## cubic ZnS, V$_{\mathrm{Zn}}$–Al$_{\mathrm{Zn}}$ pair
HSE06 results
remark: the host may rearrange around Al_Zn–v_Zn(+1); the host may rearrange around v_Zn(+1)
binding energy for E$_{F}$ at the VBM (isolated defects minus complex): 0.18 eV